Simulation summary

* Bi2InSbTe6, neutral Te vacancy (site 4 of 6) in a sheet, 20-atom cell: DFT (PBEsol) vertical distance between the top and bottom atoms 7.365 Å, average nearest-neighbor outward relaxation at the defect site -0.120 Å, maximum displacement of a host atom from its unrelaxed position 0.369 Å